## C (Fd-3m), (111) surface, 6.2 Å film, hydrogen-capped
r2SCAN results
CBM depth below vacuum: 0.57 eV

## rhombohedral Cd2Zn5O7 (R3m, No. 160)
PBE results
Hill shear modulus: 30.88 GPa
isotropic Young's modulus in the Voigt–Reuss–Hill (VRH) scheme: 84.95 GPa
elastic stiffness c11: 162.0 GPa
elastic stiffness c12: 85.20 GPa
elastic stiffness c13: 81.30 GPa